Formula & Symmetry & Case & Theory & Remark & Result \\
\hline
hexagonal La2O3 & P-3m1 & Hf on La's site next to Y on La's site, in its lowest form at each charge & HSE06 hybrid DFT & the supercell may bias an open shell's anisotropy; its two charges lie on unlike sites or axes; not checked against measurements & ε(+1/0) − E$_{VBM}$ at ΔV/V = -1.5% (hydrostatic) 4.903 eV; ε(+1/0) − E$_{VBM}$ at ΔV/V = +1.5% (hydrostatic) 4.792 eV; Fermi level above E$_V$ at which the stable charge state changes between +1 and 0, with -2% biaxial strain in the (001) plane 4.865 eV; defect level E(+1/0) − E$_v$ in the most stable orientation, uniaxially stressed along [100] to -1% strain 4.804 eV; defect level E(+1/0) − E$_v$ in the most stable orientation, uniaxially stressed along [100] to +1% strain 4.802 eV \\
low quartz (silicon(IV) oxide) & - & defect pair of a Sn-for-Si substitution and a Mg-for-Si substitution, ground-state configuration in each charge state & HSE06 hybrid DFT & the supercell may bias an open shell's anisotropy; not checked against measurements & ε(-1/-2) − E$_{VBM}$ at ΔV/V = -1.5% (hydrostatic) 3.257 eV; ε(-1/-2) − E$_{VBM}$ at ΔV/V = +1.5% (hydrostatic) 3.194 eV; Fermi level above E$_V$ at which the stable charge state changes between -1 and -2, with -2% biaxial strain in the (001) plane 3.256 eV; Fermi level above E$_V$ at which the stable charge state changes between -1 and -2, with +2% biaxial strain in the (001) plane 3.161 eV; defect level E(-1/-2) − E$_v$ in the most stable orientation, uniaxially stressed along [100] to -1% strain 3.241 eV; defect level E(-1/-2) − E$_v$ in the most stable orientation, uniaxially stressed along [100] to +1% strain 3.201 eV \\
ordered Hf$_{0.5}$Zr$_{0.5}$O$_2$ & Pc & defect pair of a Ti-for-Hf substitution and a Ga-for-Hf substitution, chemically ordered alloy, most stable configuration at every charge state & HSE06 hybrid DFT & the pair may not be bound; the supercell may bias an open shell's anisotropy; its two charges lie on unlike sites or axes; not checked against measurements & ε(-1/-2) − E$_{VBM}$ at ΔV/V = -1.5% (hydrostatic) 4.036 eV; ε(-1/-2) − E$_{VBM}$ at ΔV/V = +1.5% (hydrostatic) 3.937 eV; Fermi level above E$_V$ at which the stable charge state changes between -1 and -2, with -2% biaxial strain in the (001) plane 4.041 eV; Fermi level above E$_V$ at which the stable charge state changes between -1 and -2, with +2% biaxial strain in the (001) plane 4.004 eV; Fermi level above E$_V$ at which the stable charge state changes between -1 and -2, at -1% strain under uniaxial stress along [100] 3.942 eV; Fermi level above E$_V$ at which the stable charge state changes between -1 and -2, at +1% strain under uniaxial stress along [100] 4.018 eV \\
beta-Ga2O3 & C2/m & Li on Ga's site next to Ti on Ga's site, in its lowest form at each charge & HSE06 hybrid DFT & the supercell may bias an open shell's anisotropy; its two charges lie on unlike sites or axes; not checked against measurements & ε(0/-1) − E$_{VBM}$ at ΔV/V = -1.5% (hydrostatic) 1.198 eV; ε(0/-1) − E$_{VBM}$ at ΔV/V = +1.5% (hydrostatic) 1.166 eV; Fermi level above E$_V$ at which the stable charge state changes between 0 and -1, with -2% biaxial strain in the (001) plane 1.168 eV; Fermi level above E$_V$ at which the stable charge state changes between 0 and -1, with +2% biaxial strain in the (001) plane 1.105 eV; Fermi level above E$_V$ at which the stable charge state changes between 0 and -1, at -1% strain under uniaxial stress along [100] 1.154 eV; Fermi level above E$_V$ at which the stable charge state changes between 0 and -1, at +1% strain under uniaxial stress along [100] 1.209 eV \\